Calculated properties

DFT-PBE run on ZnScInO4 [R3m], (11-20) surface, thickness t = 5.1 Å finished: CBM depth below vacuum = 3.29 eV
DFT (LDA) run on AlGa2As2Sb [Pmn21], (100) surface, thickness t = 4.1 Å finished: CBM depth below vacuum = 3.85 eV